Simulation summary

- C₂H₂KN₉ [P2₁/c]: r2SCAN+rVV10 m_e* at 8° from a 24 m_0, electron effective mass at 8° from c* 40 m_0, m_e*[010] 43 m_0
- K₂TiO₂S [C2/c]: DFT (r2SCAN) electron effective mass in a direction tilted 2 degrees from the c axis 1.1 m_0, m_e*[010] 1.9 m_0, effective mass of conduction electrons along a direction inclined 2° to the reciprocal lattice vector a* 5.3 m_0
- Li₂YSbS₄ [Imma]: DFT (r2SCAN) conduction-band effective mass along a 0.23 m_0, effective mass of electrons along the crystallographic c axis 0.72 m_0, m_e*[010] 1.1 m_0
- C₁₀H₁₄N₂O₄ [P1̄]: r2SCAN+rVV10 conduction-band effective mass at 6° to the b direction 0.77 m_0, electron effective mass at 2° from c* 12 m_0, m_e* at 13° from a 18 m_0
- NaBiH₂F₈ [P1̄]: r2SCAN+rVV10 effective mass of electrons along the crystallographic c axis 2.2 m_0, effective mass of electrons in the plane perpendicular to that direction 1.4 m_0
- KCuNpS₃ [Cmcm]: DFT (r2SCAN) effective mass of electrons along the crystallographic c axis 2.6 m_0, conduction-band effective mass along a 2.7 m_0, m_e*[010] 28 m_0
- Y₃PS₆ [Cmc2₁]: DFT (r2SCAN) conduction-band effective mass along a 0.99 m_0, effective mass of electrons along the crystallographic c axis 1.2 m_0, m_e*[010] 2.5 m_0
- NaCuGaF₆ [P3̄1c]: DFT (r2SCAN) m_e* in the ab plane 23 m_0
- CaH₃SBr₃ [Cm]: r2SCAN+rVV10 m_e*[010] 0.56 m_0, conduction-band effective mass along a 1.7 m_0, effective mass of electrons along the crystallographic c axis 11 m_0
- TlW(PO4)2 [P-1]: r2SCAN+U m_e* at 15° from a 1.5 m_0, effective electron mass at 13° to the b* axis 4.2 m_0, electron effective mass in a direction tilted 8 degrees from the c axis 9.1 m_0
- CaMn₂O₄ [P2₁/m]: r2SCAN+U electron effective mass at 21° from [101] 0.83 m_0, electron effective mass at 10° from [101̄] 9.3 m_0, m_e*[010] 15 m_0
- AgW(PO4)2 [C2/m]: r2SCAN+U m_e*[010] 1.2 m_0, m_e* at 2° from a 3.2 m_0, electron effective mass at 2° from c* 17 m_0
- C₁₄H₁₄IN₃O₂ [P1̄]: r2SCAN+rVV10 electron effective mass at 13° from [110] 1.9 m_0, m_e* at 17° from a 2.3 m_0
- AcH(CN₂) [P2₁/m]: DFT (r2SCAN) m_e*[010] 0.89 m_0, electron effective mass in a direction tilted 15 degrees from the c axis 0.93 m_0, effective mass of conduction electrons along a direction inclined 15° to the reciprocal lattice vector a* 1.7 m_0
- C₁₀H₁₀Cl₂N₆O₂Zn [P2₁/m]: r2SCAN+rVV10 m_e*[010] 1.9 m_0, effective mass of electrons along the crystallographic c axis 2.1 m_0
- CuUF₆ [P1̄]: r2SCAN+U m_e* at 8° from a 0.74 m_0, electron effective mass at 8° from [111] 3.7 m_0